Simulation summary

GeO2 (Fm-3m), at 6 gigapascals by PBE → density of states within about 0.2 eV of the Fermi level 0.044 states/eV per atom, enthalpy relative to the P6222 structure 158.3 meV/atom
Tl2La (P6_3/mmc) by PBEsol → density of states within about 0.2 eV of the Fermi level 0.612 states/eV per atom
face-centered cubic Au by PBEsol → density of states within about 0.2 eV of the Fermi level 0.283 states/eV per atom, mean Fermi velocity 13.39 10⁵ m/s, shear modulus (Hill average) 24.68 GPa, Young's modulus (Hill average) 70.73 GPa, elastic constant C11 194.9 GPa, elastic constant C12 167.5 GPa; vs lab value: shear modulus = 28 GPa (fcc, polycrystal), Young's modulus = 82.7 GPa (298 K), C11 = 186 GPa (fcc, single crystal, 298 K), C12 = 166 GPa (single crystal)
Cr6RuIrN2 (P4/mmm), +3% biaxial strain in the (001) plane by r2SCAN → density of states within about 0.2 eV of the Fermi level 1.292 states/eV per atom